Simulation summary

With hybrid DFT (HSE06), we obtain for Ag3HgSe2 in R32, No. 155 a DOS within ~0.2 eV of E_F of 0.134 states/eV per atom.

Calculations on MnFe in Cmmm, No. 65 (biaxial ε_∥ = -1.2%, (010) plane) with HSE12s yield a calculated bandgap energy of 0.0 eV.

Calculations on orthorhombic ZnSnN2 in Pna21, No. 33 with GLLB-SC yield an electron band mass of 0.08 m0.

With MS2, we obtain for CsIF6 in R-3m, No. 166 a volume per atom of 20 Å³/atom.

Calculations on MnP-type MoAs in Pnma, No. 62 ([010] axis strained uniaxially by +1.5%) with HSEsol yield a volume per atom of 16 Å³/atom.

With DFT (r2SCAN), we obtain for ZrMnNi6 in P4/mmm, No. 123 a bulk modulus B_0 of 180 GPa.

With rVV10, we obtain for C6H18Cr2N12 in R-3 (remark: doubtful: two programs disagree under rVV10) a directionally averaged hole effective mass (harmonic mean) of 7.219 m0.

Calculations on VMn2Ge in P4/mmm, No. 123 (+2.4% equibiaxial strain in (100), other strain components zero) with OFR2 (remark: doubtful) yield a magnetic moment per atom of 0.2 μB per atom.

Calculations on CoGe2F6 in P-1, No. 2 with hybrid DFT (HSE06) yield a magnetic moment per atom of 0.3 μB per atom.

With DFT (r2SCAN), we obtain for Rb2Ga2PbSn in P4mm, No. 99 a formation energy from the elements of -0.2 eV atom⁻¹.

With PET-OMat-S (machine-learned potential), we obtain for Au7Al3 in C2/m, No. 12 (remark: without LO-TO splitting) a top zone-centre optical mode of 289 cm^-1.

With r2SCAN+D3(BJ), we obtain for CH3F2NOS in P-1 (at 0.5 GPa) (remark: doubtful: two programs disagree under rVV10) a directionally averaged hole effective mass (harmonic mean) of 6.096 m0.

With DFT (r2SCAN), we obtain for Pt4Ag3 in I4/mmm, No. 139 a formation energy from the elements of 0.0 eV atom⁻¹.

With CHGNet 0.3.0 (machine-learned potential), we obtain for Sr3Fe2CuO8 in Pmmm, No. 47 an isotropic shear modulus μ (Hill approximation) of 41.36 GPa, an aggregate Young's modulus Y (VRH) of 109.9 GPa, a ν (Hill average) of 0.328, a longitudinal wave speed c_L in a polycrystal of 5.528 km/s, a polycrystalline transverse sound velocity of 2.794 km/s and an elastic Debye temperature θ_D of 400.0 K.

Calculations on RbPbRhF6 in F-43m, No. 216 (external pressure of 6 GPa) with hybrid DFT (HSE06) yield a calculated bandgap energy of 4.4 eV.

With DFT-PBEsol, we obtain for Nb5Au3 in P4/mmm, No. 123 a formation energy from the elements of -0.1 eV atom⁻¹.